formula	symmetry	functional	remark	energy of mixing from CdTe and HgTe in the P42/mnm structure [meV/atom]
orthorhombic ordered Cd₀.₇₅Hg₀.₂₅Te	Amm2	LDA (VWN)	doubtful: it includes the strain energy of another functional's geometry	3.294